First-principles data

We ran DFT-HSE06 on Ca₂Ga₃Al(010) surface (space group No. 8) (t_film = 6.7 Å) (remark: doubtful: it includes the strain energy of another functional's geometry) and found that its E_surf is 0.91 J/m2. We ran DFT (LDA) on the (110) surface of Au5In (space group P2/m) (11.4 Å film) (remark: doubtful: it includes the strain energy of another functional's geometry) and found that its E_surf is 0.97 J/m2. We ran PET-OMAD-S (machine-learned potential) on TaRu₂Ge(100) surface (space group No. 139) (t_film = 6.2 Å) and found that its E_surf is 2.24 J/m2. When MgCd₃STe₃(11-20) surface (space group No. 160) (t_film = 4.5 Å) is calculated with DFT-PBEsol, the E_surf is 0.24 J/m2. We ran DFT-r2SCAN on In₂B₂PAs₃(010) surface (space group No. 8) (t_film = 3.7 Å) and found that its E_surf is 0.22 J/m2. When Ti₂Co₂Cu(101) surface (space group No. 127) (t_film = 10.5 Å) is calculated with DFT-HSE06 (remark: doubtful: it includes the strain energy of another functional's geometry), the E_surf is 2.35 J/m2. We ran PET-OMat-S (machine-learned potential) on the (010) surface of Cd3ZnSe3Te (space group Cm) (6.4 Å film) and found that its E_surf is 0.21 J/m2. When Ag₅Al(010) surface (space group No. 65) (t_film = 18.1 Å) is calculated with EAM (force field), the E_surf is 0.96 J/m2.